Calculated properties

Br1 F1 Ge1 in P2₁/m by LDA -> conduction-band effective mass 0.31 m_e
Mg₄Zn₃O₇ (magnesium zinc oxide) in R-3m, at 4 GPa by LDA -> conduction-band effective mass 0.32 m_e
PbZrO₃ (lead zirconium oxide) in R-3c, +4.5% shear strain between [1-100] and [0001] by revTPSS -> conduction-band effective mass 0.33 m_e
Rb5AgAs2 in R-3m by HSE06 -> conduction-band effective mass 0.19 m_e
ordered IrSnSe₀.₅S₀.₅ in Pc by r2SCAN -> conduction-band effective mass 1.75 m_e
calcite-type InBO₃, +2% uniaxial strain along [1-100], other dimensions held by LDA -> conduction-band effective mass 0.45 m_e
Ca₃WO₆ (calcium tungsten oxide) in P2₁/c, +2.4% uniaxial strain along [100] by PBEsol -> conduction-band effective mass 1.07 m_e
Rb2SBr4 in I4/mmm, +3% shear strain between [100] and [001] by rSCAN -> conduction-band effective mass 0.75 m_e
ordered RbTa₀.₅Nb₀.₅O₃ in Imm2 by mBEEF -> conduction-band effective mass 0.60 m_e
PbTe (lead telluride) in Cmcm by GLLB-SC -> conduction-band effective mass 0.21 m_e; vs experimental value: PbTe (halite, Fm-3m): electron mass = 0.21 m_e (density-of-states)
Ga1 O3 Si1 in P-31m, +0.75% shear strain between [1-100] and [0001] by HSE06 -> conduction-band effective mass 0.40 m_e
CsRbSn₂O₃ (cesium rubidium tin oxide) in R-3m by PBEsol -> conduction-band effective mass 0.28 m_e
NaIn4I5 in R-3m by LAK -> conduction-band effective mass 0.44 m_e
SrZrO3 in Cmcm by r2SCAN -> conduction-band effective mass 0.62 m_e
Br3 Ir1 Te6 in R-3c, -0.75% uniaxial strain along [0001] by rev-vdW-DF2 -> conduction-band effective mass 0.30 m_e
AlGa3PAs2Sb in P1 by HSE06 (remark: doubtful) -> conduction-band effective mass 0.12 m_e
La₂PbI₂ (lanthanum lead iodide) in R-3m by r²SCAN+D3(BJ) -> conduction-band effective mass 0.41 m_e
ordered Ca₂Mg₀.₅Cd₀.₅PAs in Cm, -0.5% biaxial strain in the (001) plane by PBEsol -> conduction-band effective mass 0.36 m_e
Cl10 H6 Pb4 Si4 in P-1, -3.6% uniaxial strain along [100], other dimensions held by HSE06+D3(BJ) -> conduction-band effective mass 0.93 m_e
CdAs₂ (cadmium arsenide) in I4₁22, +1.6% biaxial strain in the (100) plane, other dimensions held by GLLB-SC (remark: doubtful) -> conduction-band effective mass 0.21 m_e; vs experimental value: unstrained CdAs2 (I4122): electron mass = 0.2 m_e
SrSbO3 in C2/m by M11-L -> conduction-band effective mass 0.38 m_e
SrZrN₂ (strontium zirconium nitride) in I-42d, at 6 GPa by LAK -> conduction-band effective mass 0.74 m_e
CuAuAl2S4 in I-4, at 2 GPa by r2SCAN -> conduction-band effective mass 0.23 m_e
LiSr₂AuO₄ (lithium strontium gold oxide) in P4/mmm, +2% biaxial strain in the (001) plane by PBEsol -> conduction-band effective mass 0.99 m_e
Ba₃SrNb₂O₉ (barium strontium niobium oxide) in P-3m1, +1.2% uniaxial strain along [11-20] by MS-PBEl (remark: doubtful: the result may have an error that comes from the set-up or the analysis) -> conduction-band effective mass 0.89 m_e
Ag₃TlZrS₄ (silver thallium zirconium sulfide) in P-43m, -0.5% biaxial strain in the (001) plane by r2SCAN (remark: doubtful) -> conduction-band effective mass 0.66 m_e
CCl3F3Si in C2/m by r²SCAN+rVV10 -> conduction-band effective mass 2.04 m_e
C₅H₅FIN in P2₁/m, at 4.5 GPa by mBJ -> conduction-band effective mass 1.23 m_e
C₈H₆S₂ in P2₁/c, +1.5% uniaxial strain along [001] by HSE06+D3 -> conduction-band effective mass 2.62 m_e
Rb2TiWN4 in I-4, -1% biaxial strain in the (001) plane by LAK -> conduction-band effective mass 0.60 m_e
Ag2 Mg1 O2 Se2 Sr2 in I4/mmm by r2SCAN -> conduction-band effective mass 0.23 m_e
Sn₂Ta₂O₇ (tin tantalum oxide) in C2/m, +3% biaxial strain in the (001) plane by PBEsol -> conduction-band effective mass 1.05 m_e